First-principles data

Task: estimate the hybrid DFT (HSE06) result for a neutral Pt-on-Cu antisite in PtCuAl2 in Fm-3m (32-atom cell).
Answer: electronic density of states near the Fermi level (within about 0.4 eV) 0.185 states/eV per atom

Q: What does r2SCAN+SOC give for MgYSc4Se8 in R3m?
A: The electronic density of states near the Fermi level (within about 0.4 eV) is 0.537 states/eV per atom.

Task: estimate the optB86b-vdW result for a substitutional gold impurity at the palladium site (Au(Pd)) (site 1 of 4) in NbPd9Ag2 in P4/mmm (1-in-18 replacement).
Answer: electronic density of states near the Fermi level (within about 0.4 eV) 0.839 states/eV per atom

Task: estimate the DFT (r2SCAN) result for AuCuSi in F-43m (remark: doubtful).
Answer: electronic density of states near the Fermi level (within about 0.4 eV) 0.377 states/eV per atom